At the r2SCAN shifted to the HSE06 gap level, F6 Li2 Na1 Ru1 (space group R3, #146) shows a refractive index extrapolated to infinite wavelength of 1.51, an ion-clamped dielectric constant of 2.28, a refractive index at 589 nm of 1.52, a birefringence in the long-wavelength limit of 0.013, a birefringence at 589 nm of 0.013 and an Abbe coefficient of 47.
At the r2SCAN meta-GGA level, Zr$_4$Ti$_2$C$_3$S$_3$ (space group C2/c) shows a 4d orbital population per Zr atom (occupied states) of 2.9, a 3d orbital population per Ti atom (occupied states) of 2.8, an E$_F$-referenced center of mass of the occupied Ti 3d partial DOS of -2.93 eV, a 2p orbital population per C atom (occupied states) of 3.3, an E$_F$-referenced center of mass of the occupied C 2p partial DOS of -3.56 eV and a 3p orbital population per S atom (occupied states) of 4.6.
At the r2SCAN+rVV10 level, K3 S4 U1 (space group P2/c, #13) shows a net spin moment of 0.00 μB/atom.
According to r2SCAN meta-GGA, Sr2Pt3CuZn4 (space group P-4m2) has a width of the energy range where the principal components of Re ε differ in sign of 0.00 eV and a mean ε2 over 800–2500 nm (interband only, no Drude term) of 38.